First-principles data

At the HISS level, a Ge DB (three Ge back bonds) with the DB atom replaced by B near the HfO2/Ge(001) interface (0.6 Å into the germanium from its lower (001) interface with HfO2 (interface 2)) (remark: one site in one model; one charge is only metastable; the same calculation in HSE06 missed its lab check) shows a thermodynamic transition level ε(-1/-2) relative to the Ge valence band maximum of 1.59 eV.